amorphous SiO2 with a surface OH density of 4.1 nm⁻², band of the O-H stretch of hydrogen-bonded OH bonded to Si (the highest in wavenumber of 3 such; one mode per cell) at the reacting site after the step O-H* + SiMe3(OEt) → O-SiMe2(OEt)* + CH4, 1.5 nm² cell by r²SCAN+rVV10 (remark: such values missed their lab check in r2SCAN+rVV10; one small patch, and a learned potential made the glass; the product may have lower forms) -> harmonic frequency 3483 cm^-1, harmonic frequency with H replaced by D 2537 cm^-1